According to ωB97M-V/C-PCM//B3LYP-D4, the aqueous cleavage of the Si-N bond of Si(OSiH3)2(NH2)-NHSiH3 (a cluster model of silicon oxynitride) by HO2⁻ (keeping its O-O bond) (3 further explicit waters, etchant at 1 mol/L, associative path) (remark: this method missed its lab check; the vibrations don't confirm a saddle) has a Gibbs free energy change at 25 °C from the separated reactants to transition state 1 (Si-O bond-forming step) of 35.8 kJ/mol. According to HSE06 ΔSCF on r2SCAN geometries, a Ga atom (neighbours O at 1.86, 1.86 and 1.87 Å; H at 1.56 Å; nearest metal Ga at 2.96 Å; 1.56 Å from the defect) at an O vacancy holding one H (charge +1; as H on metal; the missing O was bonded to 3 Ga; nearest metals Ga at 1.9 Å, Ga at 2.2 Å, Ga at 2.2 Å, Ga at 3.2 Å and Ga at 3.4 Å) in amorphous Ga2O3 (remark: not checked against measurements; a learned potential made the glass; without the cell's charged background, about 0.2 eV higher per unit of positive charge) has an E_B(Ga 2p) − ⟨E_B(Ga 2p, defect-free film)⟩ of 0.11 eV. At the r2SCAN+rVV10//rev-vdW-DF2 level, SiCl3CH3 on the Si/Ti-terminated (0001) surface of Ti5Si3 (remark: the same calculation in rev-vdW-DF2 missed its lab check on binding energies; run without spin, with rev-vdW-DF2's change with spin added; the program warned about an electronic state) shows an adsorption Gibbs free energy ΔG_ads(T, p) at T = 200 °C and p = 10 Pa, harmonic approximation of 0.19 eV, an adsorption Gibbs free energy ΔG_ads(T, p) at T = 300 °C and p = 10 Pa, harmonic approximation of 0.44 eV and an adsorption Gibbs free energy ΔG_ads(T, p) at T = 400 °C and p = 10 Pa, harmonic approximation of 0.69 eV. According to r2SCAN+rVV10 on rev-vdW-DF2 geometries, an ordered monolayer of the aminosilane C15H33NSi (O-H* + R-SiMe2(NMe2) → O-SiMe2R* + HNMe2, R = undec-10-enyl) on hydroxylated α-Al2O3(0001), with 15.3 bridging OH per nm² (2.04 molecules per nm², 2 per cell) (remark: not checked against measurements) has a per-molecule reaction energy ΔE_r (from the uncoated surface and gaseous reactant, ΔE_r < 0 favorable) of -1.05 eV. At the DD-PBE0 on HSE06 geometries level, Mn_Ga-Sc_Ga in GaN (gallium nitride) (charge -1, spin 5/2, about Cs symmetry, nucleus: Ga with 4 N at 1.91 to 1.96 Å, 3.21 Å from the atom with the most spin, mean of 4 alike) shows a C_Q(⁶⁹Ga) of -11.1 MHz and a Voronoi spin population of the atom of 0.009 electrons. At the r2SCAN+rVV10//rev-vdW-DF2 level, the SiH3Cl* → SiH2Cl* + H* step on CsCl-type RuSi(110) with Ru/Si termination and a tmm precoverage of 2.1 nm⁻² (0.97 nm² cell, tmm: trimethylenemethane) (remark: not checked against measurements; it may split as it lands) shows a reaction energy for separately adsorbed reactants and products of -0.19 eV. At the r2SCAN on HSE06 geometries level, Tc_Si in β-silicon nitride (charge 0, spin 1/2, about Cs symmetry, nucleus: Tc with 4 N at 1.87 to 2.02 Å, part of the defect and with the most spin) shows a Voronoi spin population of the atom of 0.712 electrons. According to r2SCAN meta-GGA, Mg_Zn-Si_Zn in ZnO (zinc oxide) (charge +2, Cs symmetry, local vibrational mode: the 6th highest of 9 found about its light atoms, mainly a stretch of O-Mg, in a phonon gap) (remark: its lab check passed, but had no case like this; further local modes may be missing) has a harmonic vibrational frequency shift on substituting ³⁰Si for the defect's ²⁸Si of -0.3 cm^-1 and a ²⁴Mg → ²⁶Mg isotope shift of the harmonic frequency (defect Mg atom substituted) of -4.1 cm^-1.